Computed values

hafnium oxysulfide (HfOS) in No. 198, neutral missing O atom (VO), supercell size: 24 atoms
functional: HSE06@PBE
calculated gap between filled and empty levels: 1.873 eV

tungsten sulfoselenide (WSeS), As-on-Se substitution (AsSe) in a sheet, 14.3% As substitution
functional: DFT-HSE06
calculated gap between filled and empty levels: 0.000 eV

Cd2GaTaP4 in Pmm2
functional: DFT (LDA)
calculated gap between filled and empty levels: 0.018 eV

TaSrNO₂ in No. 12, neutral missing Ta atom (VTa) (site 2 of 3), supercell size: 40 atoms
functional: DFT-HSE06
calculated gap between filled and empty levels: 0.088 eV
largest spin moment on one atom: 0.886 μB

Al₂Ga₄InSb₇ in No. 8, neutral Ga on the Al site (GaAl) (site 1 of 2), supercell size: 42 atoms
functional: DFT-PBEsol
calculated gap between filled and empty levels: 0.000 eV

Cd3HgS2Se2 in Pmm2
functional: DFT (LDA)
calculated gap between filled and empty levels: 0.000 eV

InGa5As2Sb4 in P3m1, neutral Sb vacancy (site 4 of 4), 36-atom cell
functional: DFT (LDA)
calculated gap between filled and empty levels: 0.000 eV

MgCdZn2O4 in P3m1
functional: vdW-DF-cx
calculated gap between filled and empty levels: 0.112 eV

Sn2S3Se in P3m1, Sb substituting for Se, 1 in 4
functional: PBEsol+D3(BJ)
calculated gap between filled and empty levels: 0.000 eV

GeSi₉ in No. 44, neutral interstitial Ge (Geᵢ), supercell size: 30 atoms
functional: DFT-PBE
calculated gap between filled and empty levels: 0.000 eV

MoW₃O₁₂ in No. 75, Ta-on-W substitution (TaW) (site 3 of 3), 1/6 substitution
functional: DFT-PBE
remark: doubtful: the moment doesn't fit the electron count, so bands are partly filled on this k-mesh
calculated gap between filled and empty levels: 0.000 eV

cubic perovskite KNiF3 in Pm-3m
functional: DFT-HSE06
remark: not the ground state
calculated gap between filled and empty levels: 5.244 eV
largest spin moment on one atom: 1.828 μB
expt.: ordered moment 2.2 μB (cubic, for Ni, 4.2 K)